Calculations on tetragonal BiTl9Te6 in No. 87 (spin-paired calculation) with r²SCAN yield a volumetric mass density of 8.64 g/cm3 and an E_coh per atom of 2.54 eV/atom.
Calculations on a (100)-oriented surface of tetragonal Cu2BaO2 in No. 141 with r2SCAN+rVV10 yield an E_vac − E_VBM of 3.5 eV.
With r²SCAN, we obtain for hexagonal Sc5Si3 in No. 193 a V/N of 20 Å^3/atom.
Calculations on tetragonal VTiCN in No. 129 with r²SCAN yield a ΔHf of -1.2 eV/atom.
With r²SCAN, we obtain for a (010)-oriented surface of orthorhombic GeSi2C3 in No. 36 an E_vac − E_VBM of 5.5 eV.
With r²SCAN, we obtain for monoclinic Bi15Ni26S16 in No. 6 (remark: the magnetic order is undecided) a magnetization M of 0.0 μB/atom.
With r2SCAN+rVV10, we obtain for CuInZrS3 in Cmcm (elements: metals) a minimum swap energy ΔE_swap over pairs of unlike atoms of 2.11 eV.
With HSE, we obtain for monoclinic Nb3CsO8 in No. 12 a ΔHf of -2.7 eV/atom.
Calculations on a neutral Se vacancy in Rb2HgSe in Fm-3m with r2SCAN+rVV10 yield a total magnetic moment difference (cell with one vacancy minus perfect cell) of 0.00 Bohr magnetons.
With r2SCAN+rVV10, we obtain for monoclinic CsSeS3 in No. 5 a V/N of 32 Å^3/atom.
With r²SCAN, we obtain for Rb2Ti(IO3)6 in R-3 an electron polaron level below the CBM of 1.46 eV, an electron self-trapping energy of 0.65 eV and a depth of the small electron polaron state localised on titanium of 1.46 eV.
Calculations on tetragonal TaHfC2 in No. 123 with r²SCAN yield a ΔHf of -0.9 eV/atom.
Calculations on hexagonal In3Sc2YSe6 in No. 193 with r2SCAN+rVV10 yield a ΔHf of -1.4 eV/atom.
With r²SCAN, we obtain for tetragonal Ru4YNa2P4 in No. 139 a magnetization M of 0.0 μB/atom.
Calculations on orthorhombic Mo11Ta12MnO48 in No. 69 with r2SCAN+U (remark: the magnetic order is undecided) yield a maximum local magnetic moment of 3.39 Bohr magnetons, a magnetic polarization J of 0.01 T and an energy of the lowest non-ferromagnetic order relative to the ferromagnetic state of -64 meV per magnetic atom.
With r²SCAN, we obtain for a (10-110)-oriented surface of rhombohedral W3Sc2C5 in No. 166 (slab: large) a ΔE_H* (r2SCAN) of -0.55 eV.